Computed values

MgZn2O3 (P63mc), Mn substituting for Zn (site 2 of 2), 1 in 12 by DFT-PBE (remark: doubtful) → energy of substitution 0.22 eV
WMoTe2Se2, sheet by HSE06@PBE → calculated energy band gap 1.78 eV
zinc-blende ZnS (F4̄3m), neutral vacancy on the Zn sublattice, 32-atom host supercell, Zn-rich regime by RPBE (remark: doubtful: it includes the strain energy of another functional's geometry) → defect formation enthalpy ΔHf 3.68 eV
TaNbWP3 (P3m1) by optB86b-vdW → mean density of states in a window of roughly ±0.4 eV centred on EF 0.344 states/eV per atom